First-principles data

- anti-K2NiF4-type Ca4Bi2O: G0W0 with spin-orbit coupling calculated Eg 1.46 eV
- La4Hf3O12(0001) slab (space group R-3): r2SCAN cation-site H2O adsorption energy -0.93 eV, cation-site CO adsorption energy -0.33 eV, adsorption energy difference (CO minus H2O) at a metal or metalloid cation site 0.61 eV
- tetragonal spinel LiZnNbO4 (space group P4322): HSE06 calculated minimum direct band gap 4.73 eV, calculated electronic band gap Eg with SOC included 4.58 eV
- MgZr4N5(1 0 1) slab (space group C2/m): r2SCAN E_surf 1.49 J m⁻²
- HfZr3O (space group R3): r2SCAN average surface energy of the equilibrium crystal shape 1.904 J m⁻², fractional area of the dominant set of symmetry-equivalent faces on the Wulff polyhedron 32 %, flatness of the equilibrium crystal habit 1, equilibrium crystal shape (ECS) elongation 1.02, sphericity of the equilibrium crystal shape 0.95, nanoparticle formation energy (size 5 nm) -0.934 eV atom⁻¹
- ordered RhIn0.2Al0.8(0 0 1) slab (space group P4/mmm): r2SCAN electron work function 3.79 eV
- Mg2HgS3(0 1 0) slab (space group Fdd2): r2SCAN ionisation energy 6.53 eV
- Mg2ZnSeS2 (space group Cmc21): HSE06+D3 ΔEf -1.33 eV atom⁻¹
- Ti4N5 (space group I4/m): r2SCAN ρ 4.74 g/cm3, ΔE vs. competing phases 43 meV atom⁻¹, cohesive energy Ec 6.46 eV atom⁻¹, density of states at the Fermi energy 0.22 per eV per atom
- Ca3SiO (space group Pnma): HSE06 ΔEf -1.50 eV atom⁻¹
- YZr3N4 (space group R-3m): r2SCAN V/N 12.6 Å^3/atom
- Zr2Ta3Ge4(1 0 1) slab (space group Pnma): r2SCAN electron work function 3.98 eV
- Zr3Ni3C(1 0 0) slab (space group Fd-3m), NM calculation: r2SCAN E_surf 2.30 J m⁻²
- Bi24V2O41 (space group P222), lead substituting for bismuth: the study of a defect (r²SCAN, against HSE06's band edges) formation energy of the defect with the Fermi level at mid-gap, under growth conditions that favour it 0.09 eV
- Ba4Sr2Y3Sb3O18 (space group P1): DD-r²SCANH with spin-orbit coupling calculated Eg 7.01 eV
- 211 MAX phase Ti2AlC(0001) slab: r2SCAN (remark: on the Al side of (0001), nearest to Al) activation barrier Ea for H2O(ads) dissociation calculated with the r2SCAN functional 0.49 eV, transition-state energy ETS for dissociative adsorption of H2O (r²SCAN) -0.071 eV